bare RuAl(110), surface Ru atom (bonded to 6 Al and 4 Ru, and to S of the adsorbate; 0.1 Å above the adsorbate-free surface's top heavy atom) beside reacted BuSH (split into C4H9S (on Ru) and H (on Ru)), coverage 1.00 per nm²
functional: r2SCAN+rVV10
remark: other products may be lower
shortest Ru–Al bond length: 2.56 Å
maximum Ru–Al bond length: 2.70 Å
smallest bonded Ru–Ru distance: 2.95 Å
longest Ru–Ru bond length: 3.09 Å
length of the Ru-S bond to the adsorbed species: 2.30 Å